{"formula": "RbAlH2", "sg": "#62", "xc": "r²SCAN", "electron mass (along b) [m_e]": 0.11, "electron mass (along c) [m_e]": 0.95, "electron mass (along a) [m_e]": 1.5}